formula; functional; remark; result
Nb₃B₂(100) [P4/mbm]/LaCuO₂(011̄2) [R3̄m] interface; r2SCAN+rVV10 with HSE06 band edges; this method failed a lab check: a barrier's change between two metals on one substrate; "ΦBn 0.96 eV; ΦBp 2.86 eV"
HfPdSn(110) [F4̄3m]/GaN(110) [F4̄3m] heterojunction; r2SCAN+rVV10 with HSE06 band edges; -; "valence-band offset (HfPdSn minus GaN) 1.78 eV; conduction-band offset (HfPdSn minus GaN) -0.64 eV"